Formula; Space group; System; Method; Remark; top zone-centre optical mode [cm-1]
InAuSb; F-43m; -; GGA-PBEsol; without LO-TO splitting; 106
BaPbTa2O6; P4/mmm; -; MACE-MPA-0 (machine-learned potential); without LO-TO splitting; 497
Bi3Ba6O2; I4/mmm; -; GGA-PBEsol; without LO-TO splitting; 301
MgIrLi2; P4/mmm; -; r²SCAN; without LO-TO splitting; 454
ordered Cs0.5Na0.5MgP; P4mm; -; MACE-MPA-0 (machine-learned potential); without LO-TO splitting; 329
Ti2FeCu9; P4/mmm; -; PET-OMat-S (machine-learned potential); without LO-TO splitting; 233
C10H8N2S; P-1; at p = 3 GPa; r²SCAN+D3(BJ); without LO-TO splitting; 3259
Ga4AlAs5; I-4; +1.5% biaxial strain in the (001) plane, other dimensions held; r²SCAN; without LO-TO splitting; 339